Calculated properties

Q: What does optB88-vdW give for Al2Sn3SiO11 (space group P1)?
A: The harmonic average of the effective mass of holes over crystal directions is 2.757 mₑ.

Task: estimate the r2SCAN result for monoclinic CdHgSe₃Zn (space group Cm).
Answer: harmonic average of the effective mass of holes over crystal directions 0.161 mₑ

Task: estimate the LDA result for orthorhombic InO₇TaY₂ (space group Ama2).
Answer: harmonic average of the effective mass of holes over crystal directions 2.178 mₑ

Q: What does r2SCAN give for Na3TaSSe3 (space group R3m) (remark: doubtful)?
A: The harmonic average of the effective mass of holes over crystal directions is 4.110 mₑ.

Task: estimate the r2SCAN result for rhombohedral HfS₇SeSn₃ (space group R3m) (remark: doubtful: two programs disagree under PBEsol).
Answer: harmonic average of the effective mass of holes over crystal directions 1.133 mₑ

Task: estimate the r2SCAN result for monoclinic CdS₂Sn (space group C2) (remark: doubtful: it relaxed to a cell whose proportions differ from the given one's by over 8%).
Answer: harmonic average of the effective mass of holes over crystal directions 0.560 mₑ

Q: What does LAK give for tetragonal Ca₃N₂OZn (space group P4/mmm)?
A: The harmonic average of the effective mass of holes over crystal directions is 0.746 mₑ.

Task: estimate the LAK result for Cd2BeSSe2 (space group P3m1).
Answer: harmonic average of the effective mass of holes over crystal directions 0.425 mₑ

Q: What does r2SCAN give for rhombohedral Al₂Mg₃O₆ (space group R3m)?
A: The harmonic average of the effective mass of holes over crystal directions is 2.951 mₑ.

Q: What does BEEF-vdW give for AgPO3 (space group C2/m)?
A: The harmonic average of the effective mass of holes over crystal directions is 1.160 mₑ.

Task: estimate the PBEsol result for hexagonal O₄SiSn (space group P6₃).
Answer: harmonic average of the effective mass of holes over crystal directions 2.984 mₑ and highest Γ-point phonon frequency of the simulation cell 1128 cm^-1

Task: estimate the r2SCAN result for orthorhombic CdMgSe₅Zn₃ (space group Imm2).
Answer: harmonic average of the effective mass of holes over crystal directions 0.357 mₑ

Q: What does HSE06+D3(BJ) give for Ga2Te5 (space group C2/m)?
A: The harmonic average of the effective mass of holes over crystal directions is 0.228 mₑ, the Hill shear modulus is 20.06 GPa, the Young's modulus E in the Hill approximation is 48.80 GPa and the VRH Poisson's ratio is 0.216.

Task: estimate the r2SCAN result for triclinic CdMgSSe (space group P1) (remark: doubtful).
Answer: harmonic average of the effective mass of holes over crystal directions 0.599 mₑ

Task: estimate the PBEsol result for RbKBaSrBr6 (space group R3) (remark: doubtful).
Answer: harmonic average of the effective mass of holes over crystal directions 1.346 mₑ

Task: estimate the SCAN result for tetragonal Mg₃Se₂Te (space group I4̄m2).
Answer: harmonic average of the effective mass of holes over crystal directions 0.769 mₑ

Q: What does r²SCAN+rVV10 give for Li2TlAsS4 (space group I-42m) (remark: doubtful)?
A: The harmonic average of the effective mass of holes over crystal directions is 0.723 mₑ.

Q: What does PBEsol give for monoclinic Au₃F₅HLi₃ (space group Cm) (remark: doubtful)?
A: The harmonic average of the effective mass of holes over crystal directions is 1.620 mₑ.

Task: estimate the PBEsol result for tetragonal AlPd₂SbZr₂ (space group I4̄2d).
Answer: harmonic average of the effective mass of holes over crystal directions 0.549 mₑ, Hill shear modulus 59.26 GPa, Young's modulus E in the Hill approximation 154.5 GPa, elastic stiffness coefficient c11 198.8 GPa and elastic stiffness coefficient c12 99.01 GPa

Task: estimate the PBEsol result for rhombohedral CaMgSe₂ (space group R3m).
Answer: harmonic average of the effective mass of holes over crystal directions 0.369 mₑ, Hill shear modulus 32.33 GPa, Young's modulus E in the Hill approximation 81.52 GPa, elastic stiffness coefficient c11 98.14 GPa and elastic stiffness coefficient c12 38.25 GPa

Q: What does MS-B86bl give for orthorhombic C₃Si₂Ti (space group Pmm2) (remark: doubtful)?
A: The harmonic average of the effective mass of holes over crystal directions is 1.037 mₑ.

Q: What does LDA give for orthorhombic Mg₂O₄Zr (space group Pbam)?
A: The harmonic average of the effective mass of holes over crystal directions is 0.894 mₑ.

Task: estimate the r2SCAN result for orthorhombic BaCaSe₄Sr₂ (space group Cmmm).
Answer: harmonic average of the effective mass of holes over crystal directions 0.474 mₑ, highest Γ-point phonon frequency of the simulation cell 196.8 cm^-1 and mixing enthalpy with respect to Cmmm Ba₃CaSe₄ and Cmmm Sr₃CaSe₄ -2.651 meV atom⁻¹

Task: estimate the SCAN+rVV10 result for tetragonal LaNbO₈Si₂ (space group I4̄).
Answer: harmonic average of the effective mass of holes over crystal directions 1.213 mₑ